Calculated properties

We ran transition-state theory on r²SCAN+rVV10 on the reaction Si(nPr)Cl3 → SiC3H7Cl2* + Cl* (Si(nPr)Cl3 = trichloro(propyl)silane) on a-Al₂O₃ with an OH site density of 7.2 sites/nm² (supercell area 1.11 nm², p_gas = 10 Pa) (remark: this method missed its lab check on sticking probabilities; includes a surface proton's move; one patch of a glass that a learned potential made; other bonds change too; the product can fall back, so it assumes a further step that takes 1 s; the slab has a lower form; with estimated vibrations) and found that its log10(r_net / s⁻¹) per site at 150 °C, competing reactions neglected is 1.8, its log10(r_net / s⁻¹) per site at 250 °C, competing reactions neglected is -0.2, its log10(r_net / s⁻¹) per site at 350 °C, competing reactions neglected is -2.6 and its log10(r_net / s⁻¹) per site at 450 °C, competing reactions neglected is -4.3.
We ran transition-state theory on rev-vdW-DF2//r²SCAN+rVV10 on the reaction [C5H4N]* + MoO2Cl2 → Cl* + [C5H4N]MoO2Cl* at a full inhibitor layer of pyridine (bound by pyridine → C5H4N* + ½ H2; 4.7 per nm²), less one molecule per cell, on clean tungsten (110) surface (supercell area 1.48 nm², p_gas = 10 Pa) (remark: not checked against measurements; from a constrained structure, not a true saddle; the product can fall back, so it assumes a further step that takes 1 s; with estimated vibrations) and found that its log10(r_net / s⁻¹) per site at 250 °C, competing reactions neglected is -0.4, its log10(r_net / s⁻¹) per site at 400 °C, competing reactions neglected is -0.3 and its log10(r_net / s⁻¹) per site at 550 °C, competing reactions neglected is -1.0.
We ran transition-state theory on optB88-vdW//r²SCAN+rVV10 on the reaction O-H* + MoO2Cl2 → O-MoO2Cl* + HCl at a full inhibitor layer of (3-aminopropyl)triethoxysilane (bound by APTES + H* → SiC7H18NO2* + C2H6O; 1.4 per nm²), less one molecule per cell, on a-SiO₂ with an OH site density of 4.1 sites/nm² (supercell area 1.45 nm², p_gas = 10 Pa) (remark: not checked against measurements; one patch of a glass that a learned potential made; the slab has a lower form; with estimated vibrations) and found that its log10(r_net / s⁻¹) per site at 250 °C, competing reactions neglected is -1.5, its log10(r_net / s⁻¹) per site at 400 °C, competing reactions neglected is -1.3 and its log10(r_net / s⁻¹) per site at 550 °C, competing reactions neglected is -1.2.
We ran transition-state theory on rev-vdW-DF2//r²SCAN+rVV10 on the reaction MoO2Cl2 → MoO2Cl* + Cl* at a full inhibitor layer of benzotriazole (bound by benzotriazole → C6H5N3*; 2.0 per nm²), less one molecule per cell, on clean molybdenum (110) surface (supercell area 1.54 nm², p_gas = 10 Pa) (remark: not checked against measurements; an upper limit; with estimated vibrations) and found that its log10(r_net / s⁻¹) per site at 250 °C, competing reactions neglected is 4.2, its log10(r_net / s⁻¹) per site at 400 °C, competing reactions neglected is 4.2 and its log10(r_net / s⁻¹) per site at 550 °C, competing reactions neglected is 4.1.
When the reaction [C11H19O2]* + Ru(tmm)(CO)3 → [C11H19O2]Ru(tmm)(CO)2* + CO (Ru(tmm)(CO)3 = tricarbonyl(trimethylenemethane)ruthenium) at a full inhibitor layer of 2,2,6,6-tetramethyl-3,5-heptanedione (enol) (bound by Hthd + NH2* → C11H19O2* + NH3; 1.7 per nm²), less one molecule per cell, on amorphous Si3N4 with 4.3 NH2 and 4.3 NH per nm² (1.16 nm² cell, gas at 10 Pa) is calculated with transition-state theory on optB88-vdW//r²SCAN+rVV10 (remark: not checked against measurements; an unconfirmed saddle; its edge-sharing tetrahedra may be unusually reactive; one patch of a glass that a learned potential made; the reference layer relaxed to a lower form; the slab has a lower form; with estimated vibrations), the log10(r_net / s⁻¹) per site at 150 °C, competing reactions neglected is -15.2, the log10(r_net / s⁻¹) per site at 250 °C, competing reactions neglected is -12.3 and the log10(r_net / s⁻¹) per site at 350 °C, competing reactions neglected is -10.4.
We ran transition-state theory on optB88-vdW//r²SCAN+rVV10 on the reaction Hf(NEtMe)4 → C12H31HfN4* + H* (by C-H scission, on the surface's metal atoms; Hf(NEtMe)4 = tetrakis(ethylmethylamido)hafnium) on Ru(0001) surface covered by a quarter monolayer of oxygen on hcp sites in a (2×2) pattern (supercell area 1.01 nm², p_gas = 10 Pa) (remark: r2SCAN+rVV10 missed its lab check on sticking probabilities; assumes that the H is carried off; crowded by its periodic images; with estimated vibrations) and found that its log10(r_net / s⁻¹) per site at 150 °C, competing reactions neglected is 4.1, its log10(r_net / s⁻¹) per site at 250 °C, competing reactions neglected is 4.1, its log10(r_net / s⁻¹) per site at 350 °C, competing reactions neglected is 4.0 and its log10(r_net / s⁻¹) per site at 450 °C, competing reactions neglected is 4.0.
When the reaction HfCp(NMe2)3 → Hf(C5H5)(NMe2)2* + NMe2* (HfCp(NMe2)3 = (cyclopentadienyl)tris(dimethylamido)hafnium) at a full inhibitor layer of 1,2,4-triazole (bound by triazole → C2H2N3* + ½ H2; 5.4 per nm²) on clean copper (111) surface (supercell area 1.48 nm², p_gas = 10 Pa) is calculated with transition-state theory on optB88-vdW//r²SCAN+rVV10 (remark: not checked against measurements; a lower path may exist; an unconfirmed saddle; the inhibitors move aside, over an unknown barrier; with estimated vibrations), the log10(r_net / s⁻¹) per site at 150 °C, competing reactions neglected is -19.8, the log10(r_net / s⁻¹) per site at 250 °C, competing reactions neglected is -14.3 and the log10(r_net / s⁻¹) per site at 350 °C, competing reactions neglected is -12.6.
We ran transition-state theory on ωB97M-V//r²SCAN+rVV10 on the reaction O-[C4H12NSi]* + Hf(NEtMe)4 → O-Hf(NEtMe)3* + [C4H12NSi]NEtMe (Hf(NEtMe)4 = tetrakis(ethylmethylamido)hafnium) at a full inhibitor layer of bis(dimethylamino)dimethylsilane (bound by SiMe2(NMe2)2 + H* → SiC4H12N* + C2H7N; 1.7 per nm²) on a-HfO₂ with an OH site density of 6.7 sites/nm² (supercell area 1.19 nm², p_gas = 10 Pa) (remark: not checked against measurements; a higher saddle may lie on the way; from a constrained structure, not a true saddle; one patch of a glass that a learned potential made; other bonds change too; the true top may be higher; with estimated vibrations) and found that its log10(r_net / s⁻¹) per site at 150 °C, competing reactions neglected is -15.1, its log10(r_net / s⁻¹) per site at 250 °C, competing reactions neglected is -13.3 and its log10(r_net / s⁻¹) per site at 350 °C, competing reactions neglected is -12.0.
When the reaction SiMe2(tBu)(NMe2) → SiMe2(tBu)* + NMe2* (SiMe2(tBu)(NMe2) = (tert-butyl)(dimethylamino)dimethylsilane) on bare TiN(100) slab (supercell area 1.16 nm², p_gas = 10 Pa) is calculated with transition-state theory on r²SCAN+rVV10 (remark: this method missed its lab check on sticking probabilities; the product can fall back, so it assumes a further step that takes 1 s), the log10(r_net / s⁻¹) per site at 150 °C, competing reactions neglected is -9.2, the log10(r_net / s⁻¹) per site at 250 °C, competing reactions neglected is -9.0, the log10(r_net / s⁻¹) per site at 350 °C, competing reactions neglected is -9.9 and the log10(r_net / s⁻¹) per site at 450 °C, competing reactions neglected is -10.6.